First-principles data

chlorinated α-Al2O3(0001), with 5.1 terminal Cl and 5.1 bridging OH per nm², recoil ejection of AlCl from the surface, kick along the outward normal to the group fragment of 1 Al and 1 Cl as a whole, which has 3 Al-O bonds to the surface and whose Al lies 2.09 Å below the highest atom, 1.37 nm² cell at 0 K, one trajectory after a recoil of 20.64 eV / r²SCAN molecular dynamics / magnetic moment within the fragment of 1 Al and 1 Cl's atomic spheres (at 6.78 fs) 0.00 μB / magnetic moment within the fragment of 1 Al and 1 Cl's atomic spheres (at 13.74 fs) 0.00 μB / magnetic moment within the fragment of 1 Al and 1 Cl's atomic spheres (at 21.14 fs) 0.00 μB / magnetic moment within the fragment of 1 Al and 1 Cl's atomic spheres (at 30.76 fs) 0.27 μB / magnetic moment within the fragment of 1 Al and 1 Cl's atomic spheres (at 41.26 fs) 0.56 μB / magnetic moment within the fragment of 1 Al and 1 Cl's atomic spheres (at 53.26 fs) 0.49 μB
alpha-quartz SiO2 in P3221, S on O's site next to interstitial H, net spin 1 μB at charge 0 and 0 μB at charge -1, in a metastable form at charge -1 / HISS (remark: one charge is never the lowest (negative U); such values missed their lab check) / structural relaxation energy of the q = 0 state from the atomic positions of the q = -1 state 2.65 eV / structural relaxation energy of the q = -1 state from the atomic positions of the q = 0 state 2.75 eV